First-principles data

crystal  system  theory  remark  initial-state Ga 1s core-level binding energy shift relative to the Ga average in the defect-free film [eV]  defect-induced initial-state shift in the Ga 1s binding energy of the same atom [eV]
amorphous InGaZnO$_4$  Ga atom (bonded to 5 O; 3.97 Å from the defect) at an O vacancy (charge +2; the missing O was bonded to 2 In and 1 Ga; nearest metals Ga at 2.4 Å, In at 2.5 Å, In at 2.5 Å, Ga at 3.0 Å and Zn at 3.1 Å)  r²SCAN  not checked against measurements; a learned potential made the glass; without the cell's charged background, about 0.2 eV higher per unit of positive charge; with the core hole its sign may differ  0.28  0.17